Computed values

Compound & Case & Theory & Remark & log10 of the reactive uptake coefficient at 300 °C, excluding site blocking by the layer \\
\hline
reaction SiH2I2* → SiH2I* + I* on Si-terminated C54-TiSi2(111) precovered with 3.9 (Cp) per nm² & A = 1.82 nm² & harmonic transition-state theory on rev-vdW-DF2 & this method missed its lab check on clean surfaces' barriers; the layer has a lower arrangement that the search missed; the barrier may be far too high, as the top wasn't joined to the reactant; any barrier to entering the layer is left out; no saddle, as the path falls straight to the products & -7.9 \\